Calculated properties

| crystal | space group | case | method | remark | theoretical band gap [eV] |
|---|---|---|---|---|---|
| ZnSiO3 | Ibam | +2% uniaxial strain along [001] | mBJ | - | 5.8 |
| ordered Zr0.75Ti0.25Se2 | P-43m | - | HSE12 | - | 1.3 |
| Au2SO3 | P21/c | - | PBEsol | - | 1.4 |
| Ta4VW | Pmma | - | LDA | - | 0.0 |
| ordered Mg0.25Cd0.25Zn0.25Hg0.25Te | Pmm2 | - | HSE06 | - | 1.5 |
| Hf3AlAs | Cmcm | - | r2SCAN+SOC | - | 0.0 |
| Ca2TiO4 | P4122 | +0.5% uniaxial strain parallel to [001] | mBEEF | - | 3.8 |
| 1:2 ordered perovskite Ba3CoNb2O9 | - | +2.25% [0001]/[11-20] shear strain | r2SCAN | doubtful: the run may have ended in a false, metastable or unconverged electronic or spin state | 0.0 |